Calculated properties

Compound; Theory; Remark; per-path rate constant for adatom hopping on the terrace at 25 °C [s⁻¹]; per-path rate constant for adatom hopping on the terrace at 100 °C [s⁻¹]; per-path rate constant for adatom hopping on the terrace at 250 °C [s⁻¹]; per-path rate constant for adatom hopping on the terrace at 400 °C [s⁻¹]
isolated Rh(ads) at step B (triangular microfacet) of Cu(111); transition-state theory on PBEsol with r2SCAN+rVV10's prefactor; "the same calculation in r2SCAN+rVV10 missed its lab check on barriers; the adatom is metastable, as it's lower once it enters or rearranges the surface; only a scale, as the barrier is under 3 kT"; 1.4e+11; 2.3e+11; 4.4e+11; 6.2e+11
isolated Mo(ads) at step B (triangular microfacet) of Ir(111); transition-state theory on r2SCAN+rVV10; this method missed its lab check on barriers; 500; 48000; 8.8e+06; 1.6e+08
single Mo adatom at a close-packed step on Mo(110) with Ag in every other edge site; transition-state theory on RPBE with r2SCAN+rVV10's prefactor; "the same calculation in r2SCAN+rVV10 missed its lab check on barriers; the adatom is metastable, as it's lower once it enters or rearranges the surface; the added element's arrangement is assumed"; 36; 5200; 1.5e+06; 3.4e+07
single Ru adatom at an A step (square microfacet) of Ru(0001) whose edge carries Bi in every third site; transition-state theory on PBEsol; "the same calculation in r2SCAN+rVV10 missed its lab check on barriers; the adatom is metastable, as it's lower once it enters or rearranges the surface; functionals disagree on its spin; the added element's arrangement is assumed"; 0.78; 260; 200000; 8.1e+06